With r2SCAN-L, we obtain for LaIrIn2 (Cmcm) a calculated band gap E_g of 0.00 eV.

With DFT (r2SCAN), we obtain for the (100) surface of Zr4NiCu (I422) (6.5 Å film) a calculated band gap E_g of 0.00 eV.

Calculations on the (001) surface of HfTi4C5 (I4/m) (8.7 Å film) with DFT (PBEsol) yield a calculated band gap E_g of 0.00 eV.

With r2SCAN+rVV10, we obtain for BaCaSi(100) surface (Pnma) (8.4-Å-thick slab) a calculated band gap E_g of 0.00 eV.

Calculations on orthorhombic LiInS2 with optB88-vdW yield a calculated band gap E_g of 2.24 eV. In experiments on it, the band gap is 3.59 eV (298 K).

With DFT (r2SCAN), we obtain for the (100) surface of β-MoGe2 (I4/mmm) (6.6 Å film) a calculated band gap E_g of 0.00 eV. When bulk MoGe2 (phase not stated) is measured, the band gap is 0 eV (metallic, no gap).

Calculations on MgScPd6 (P4/mmm) with DFT (r2SCAN) yield a calculated band gap E_g of 0.00 eV.

With HSE03, we obtain for CdInPS(11-20) surface (R3m) (8.3-Å-thick slab) a calculated band gap E_g of 2.15 eV.

Calculations on Nb3WMo8 (Immm) with HSEsol yield a calculated band gap E_g of 0.00 eV.

With mBEEF, we obtain for Bi2AlGaO6 (Pcc2) a calculated band gap E_g of 2.56 eV.

With DFT (PBEsol), we obtain for BaCuNiF6 (C2) a calculated band gap E_g of 0.24 eV.

With hybrid DFT (HSE06), we obtain for MgInBr3(010) surface (Pnma) (7.8-Å-thick slab) a calculated band gap E_g of 4.06 eV.

With DFT (PBEsol), we obtain for BaPt2CuGa4 (R-3m) a calculated band gap E_g of 0.00 eV.

With r2SCAN+rVV10, we obtain for NbPtSi (Pnma) a calculated band gap E_g of 0.00 eV.

Calculations on TiNb2Mn3 (P4/mmm) with DFT (LDA) yield a calculated band gap E_g of 0.00 eV.

With SOGGA11, we obtain for Sc2AgAuSn2S8 (Imm2) a calculated band gap E_g of 0.23 eV.

Calculations on InAuCuBi (P3m1) with hybrid DFT (HSE06) yield a calculated band gap E_g of 0.00 eV.

Calculations on SrSc2S4 (Cmcm) with DFT (PBEsol) yield a calculated band gap E_g of 0.69 eV.

Calculations on chalcopyrite CdSiAs2 (I-42d) with DFT (r2SCAN) yield a calculated band gap E_g of 1.08 eV. In the lab, it shows a band gap of 1.55 eV (chalcopyrite, at Γ).

Calculations on Sr2Pd4As3(100) surface (I-4m2) (6.4-Å-thick slab) with hybrid DFT (HSE06) yield a calculated band gap E_g of 0.00 eV.

Calculations on a (100)-cut slab of LaIrGeN (about 10 Å thick, orientation given in the ordered crystal's axes, with cobalt in place of the outermost iridium) with hybrid DFT (HSE06) yield a calculated band gap E_g of 0.00 eV.

Calculations on the (010) surface of LaCoC (P21/c) (9.3 Å film) with hybrid DFT (HSE06) yield a calculated band gap E_g of 0.00 eV.

Calculations on CuHgSI (Pna21) with HSEsol yield a calculated band gap E_g of 1.70 eV.

Calculations on ZrCo6Si6 (P6/mmm) with LAK yield a calculated band gap E_g of 0.00 eV.

With vdW-DF-cx, we obtain for a (001)-cut slab of LaBiO4 (about 10 Å thick, orientation given in the ordered crystal's axes, with selenium in place of the outermost oxygen) (remark: doubtful: the gap is so narrow that the bands may be crossed or inverted) a calculated band gap E_g of 0.14 eV.

With r2SCAN+rVV10, we obtain for VMoF6 (R-3) a calculated band gap E_g of 0.55 eV.

Calculations on the (100) surface of AlSb (P42/mnm) (18.7 Å film) with HISS+SOC yield a calculated band gap E_g of 0.86 eV. In experiments on bulk AlSb (cubic, F-43m), the band gap is 1.62 eV (298 K).

With vdW-DF, we obtain for a two-dimensional (2D) nanosheet of Y2GeCl2 (R-3m) (3-layer) a calculated band gap E_g of 0.23 eV.

Calculations on Mo2P3As(010) surface (Cm) (7.9-Å-thick slab) with hybrid DFT (HSE06) yield a calculated band gap E_g of 0.00 eV.

With DFT (r2SCAN), we obtain for InGa4P5(100) surface (I-4m2) (3.9-Å-thick slab) a calculated band gap E_g of 1.96 eV.

With rev-vdW-DF2, we obtain for La2Pd2Si3Ge (Amm2) a calculated band gap E_g of 0.00 eV.

With DFT (r2SCAN), we obtain for Co4IrPtCu4Al6 (Fmm2) a calculated band gap E_g of 0.00 eV.